First-principles data

Formula	Space group	Theory	Remark	Formation energy [eV/atom]
ZnTeCl	P21/m	PBE+D3(BJ)	doubtful: it relaxed to a cell whose proportions differ from the given one's by over 8%	-0.61
AlGa$_{3}$O$_{6}$	Cm	r2SCAN meta-GGA	doubtful: it includes the strain energy of another functional's geometry	-2.40
LiInSn	P6$_{3}$/mmc	PET-OMAD-S (machine-learned potential)	-	-0.20
PbSnO$_{2}$	P4mm	PBEsol+D3(BJ)	-	-1.29
AuCuSn2	P3m1	r2SCAN meta-GGA	doubtful: it includes the strain energy of another functional's geometry	-0.08
BaZrTe$_{3}$	P6$_{3}$/mmc	rSCAN	doubtful: it includes the strain energy of another functional's geometry	-1.37
SnVGe$_{2}$	Pmm2	DFT (PBE)	-	0.47
HfMoWTiO$_{8}$	Pm	DFT (PBE)	doubtful: it includes the strain energy of another functional's geometry	-2.45
Sr$_{2}$RuO$_{2}$S$_{2}$	Imm2	DFT (PBEsol)	-	-1.61
Ga$_{4}$Br$_{7}$	R$\bar{3}$m	PET-OMAD-S (machine-learned potential)	-	-0.75
zinc aluminum selenide	Ama2	r2SCAN meta-GGA	doubtful: it includes the strain energy of another functional's geometry	-0.97
NbReGe$_{2}$Si$_{2}$	Cm	DFT (PBEsol)	-	-0.35